Calculated properties

With rev-vdW-DF2, we obtain for the reaction MoH2Cp2* → MoH2(cyclo[CCHCHCHCH])(Cp)* + H* on Mo(110) precovered with 6.8 O per nm² (cell cross-section 1.75 nm^2) a change in forward activation energy on including zero-point energy of -0.17 eV.
With r2SCAN+rVV10, we obtain for a regular O atom near the interface of amorphous Al2O3 on SnO(001) (2.6 Å into the amorphous Al2O3 from interface 2, total charge +1, reaction: O-H → H on another O, sought towards the channel's middle) (remark: one path at one site in one model; only H's modes are counted, with one too many at the saddle; not checked against measurements) a ΔZPE of the forward barrier for H of -0.093 eV, a zero-point correction to the forward migration or reaction barrier for ²H of -0.066 eV, a ΔZPE‡_rev (H) of -0.079 eV, a zero-point shift of the backward barrier, ²H of -0.056 eV, a zero-point energy contribution to ΔE of reaction, with hydrogen of -0.014 eV and a ZPE correction to the reaction energy (D) of -0.010 eV.
With r2SCAN, we obtain for a regular C-C bond near the interface of SiO2 on the polar faces of 4H-SiC (model 4) (1.1 Å into the 4H-SiC from interface 1, the Si face, (0001), of 4H-SiC against SiO2, total charge +1, reaction: among the atoms of C-H-C, a step that breaks C-H and forms C-C and O-H) (remark: one path at one site in one model; a more direct path may be much lower; the products have a lower arrangement; only H's modes are counted; not checked against measurements) a ΔZPE of the forward barrier for H of -0.111 eV, a zero-point correction to the forward migration or reaction barrier for ²H of -0.078 eV, a ΔZPE‡_rev (H) of -0.144 eV, a zero-point shift of the backward barrier, ²H of -0.102 eV, a zero-point energy contribution to ΔE of reaction, with hydrogen of 0.033 eV and a ZPE correction to the reaction energy (D) of 0.024 eV.
With r2SCAN, we obtain for V_O near the interface of orthorhombic HfO2 with its (100) face on amorphous SiO2 (1.9 Å into the amorphous SiO2 from interface 1, total charge 0, reaction: Si-Si + H2 → Si-H + H-Si) (remark: one path at one site in one model; may include a change elsewhere in the stack; the products have a lower arrangement; only H's modes are counted; not checked against measurements) a ΔZPE of the forward barrier for H of 0.016 eV, a zero-point correction to the forward migration or reaction barrier for ²H of 0.012 eV, a ΔZPE‡_rev (H) of -0.114 eV, a zero-point shift of the backward barrier, ²H of -0.080 eV, a zero-point energy contribution to ΔE of reaction, with hydrogen of 0.130 eV and a ZPE correction to the reaction energy (D) of 0.092 eV.
Calculations on a Si dangling bond (backed by two Si and one Ge, a centre of the Pb family) near the interface of SiO2/Si0.5Ge0.5(001) strained to Si (0.9 Å into the Si0.5Ge0.5 from interface 1, total charge +1, reaction: Si-H → bare Si + H in a nearby bond) with r2SCAN (remark: one path at one site in one model; more than one step, with one saddle converged; the products have a lower arrangement; only H's modes are counted; the same calculation in HSE06 missed its lab check) yield a ΔZPE of the forward barrier for H of -0.064 eV, a zero-point correction to the forward migration or reaction barrier for ²H of -0.045 eV, a ΔZPE‡_rev (H) of -0.071 eV, a zero-point shift of the backward barrier, ²H of -0.050 eV, a zero-point energy contribution to ΔE of reaction, with hydrogen of 0.007 eV and a ZPE correction to the reaction energy (D) of 0.005 eV.
Calculations on a regular Ge-Ge bond near the nitrided GeO2/Ge(001) interface (1.1 Å into the Ge from interface 2, total charge 0, reaction: among the atoms of Ge-Ge + NH3, a step that breaks Ge-N, Ge-Ge and N-H and forms Ge-H, Ge-H, Ge-O and Ge-N) with r2SCAN (remark: one path at one site in one model; a more direct path may be much lower; an end point may not be fully relaxed; more than one step, with one saddle converged; the path dips below its start; only H's modes are counted; not checked against measurements) yield a ΔZPE of the forward barrier for H of -0.204 eV, a zero-point correction to the forward migration or reaction barrier for ²H of -0.144 eV, a ΔZPE‡_rev (H) of -0.057 eV, a zero-point shift of the backward barrier, ²H of -0.040 eV, a zero-point energy contribution to ΔE of reaction, with hydrogen of -0.147 eV and a ZPE correction to the reaction energy (D) of -0.104 eV.
With r2SCAN, we obtain for a regular Si-O bond near the interface of SiO2 on Si(001) (0.7 Å into the amorphous SiO2 from interface 1, total charge 0, reaction: Si-O + NH3 → Si-NH2 + H-O) (remark: one path at one site in one model; the bonds that change differ from those named; more than one step, with one saddle converged; only H's modes are counted, with one too many at the saddle; not checked against measurements) a ΔZPE of the forward barrier for H of -0.059 eV, a zero-point correction to the forward migration or reaction barrier for ²H of -0.042 eV, a ΔZPE‡_rev (H) of -0.032 eV, a zero-point shift of the backward barrier, ²H of -0.022 eV, a zero-point energy contribution to ΔE of reaction, with hydrogen of -0.028 eV and a ZPE correction to the reaction energy (D) of -0.019 eV.
Calculations on V_O defect in the interface region of a-Hf0.5Zr0.5O2 on a-SiO2 (1.2 Å into the amorphous Hf0.5Zr0.5O2 from interface 1, total charge 0, reaction: the O vacancy + H2 → 2 H on its cations) with r2SCAN (remark: one path at one site in one model; the H2 is bound to the site; the start differs between HSE06 and r2SCAN; only H's modes are counted; not checked against measurements) yield a ΔZPE of the forward barrier for H of -0.045 eV, a zero-point correction to the forward migration or reaction barrier for ²H of -0.032 eV, a ΔZPE‡_rev (H) of -0.069 eV, a zero-point shift of the backward barrier, ²H of -0.049 eV, a zero-point energy contribution to ΔE of reaction, with hydrogen of 0.024 eV and a ZPE correction to the reaction energy (D) of 0.017 eV.
Calculations on Ge dangling-bond defect of the Ge_2O≡Ge type near the interface of SiO2 on Ge(001) (0.6 Å into the Ge from interface 1, total charge 0, reaction: Ge• + HCl → Ge-Cl + H) with r2SCAN (remark: one path at one site in one model; a route with other bond changes is lower; the released atom ends up bonded, not free; an end point may not be fully relaxed; may include a change elsewhere in the stack; more than one step, with one saddle converged; the path dips below its start; only H's modes are counted; not checked against measurements) yield a ΔZPE of the forward barrier for H of -0.128 eV, a zero-point correction to the forward migration or reaction barrier for ²H of -0.090 eV, a ΔZPE‡_rev (H) of -0.108 eV, a zero-point shift of the backward barrier, ²H of -0.077 eV, a zero-point energy contribution to ΔE of reaction, with hydrogen of -0.020 eV and a ZPE correction to the reaction energy (D) of -0.014 eV.
With r2SCAN, we obtain for an unsaturated bond on a Si atom bonded to three other Si atoms, close to the interface of HfO2 on Si(001) (0.6 Å into the Si from interface 1, the upper (001) face of Si against HfO2, total charge 0, reaction: Si-H → bare Si + H on a nearby anion) (remark: one path at one site in one model; the end is hardly a minimum; only H's modes are counted; the same calculation in HSE06 missed its lab check) a ΔZPE of the forward barrier for H of -0.078 eV, a zero-point correction to the forward migration or reaction barrier for ²H of -0.055 eV, a ΔZPE‡_rev (H) of -0.097 eV, a zero-point shift of the backward barrier, ²H of -0.068 eV, a zero-point energy contribution to ΔE of reaction, with hydrogen of 0.019 eV and a ZPE correction to the reaction energy (D) of 0.014 eV.
With r2SCAN, we obtain for a near-interface Ga dangling bond with three N back-bonds at SiO2 on both polar faces of Al0.25Ga0.75N (0.6 Å into the Al0.25Ga0.75N from interface 1, the metal face, (0001), of Al0.25Ga0.75N against SiO2, total charge 0, reaction: among the atoms of Ga-H + H2O, a step that breaks Ga-H, Ga-O and O-H and forms Al-O, Ga-O and H-H) (remark: one path at one site in one model; a more direct path may be much lower; may include a change elsewhere in the stack; only H's modes are counted; not checked against measurements) a ΔZPE of the forward barrier for H of -0.112 eV, a zero-point correction to the forward migration or reaction barrier for ²H of -0.079 eV, a ΔZPE‡_rev (H) of -0.015 eV, a zero-point shift of the backward barrier, ²H of -0.010 eV, a zero-point energy contribution to ΔE of reaction, with hydrogen of -0.097 eV and a ZPE correction to the reaction energy (D) of -0.069 eV.
With r2SCAN, we obtain for a threefold-coordinated As with a dangling bond (bonded to three Ga) near the HfO2/GaAs(110) interface (1.2 Å into the GaAs from interface 2, the lower (110) face of GaAs against HfO2, total charge 0, reaction: among the atoms of As• + HCl, a step that breaks As-H, Hf-Cl and Hf-Cl and forms As-Cl, Hf-H and Hf-H) (remark: one path at one site in one model; a more direct path may be much lower; only H's modes are counted, with one too many at the saddle; not checked against measurements) a ΔZPE of the forward barrier for H of -0.064 eV, a zero-point correction to the forward migration or reaction barrier for ²H of -0.045 eV, a ΔZPE‡_rev (H) of -0.046 eV, a zero-point shift of the backward barrier, ²H of -0.033 eV, a zero-point energy contribution to ΔE of reaction, with hydrogen of -0.018 eV and a ZPE correction to the reaction energy (D) of -0.013 eV.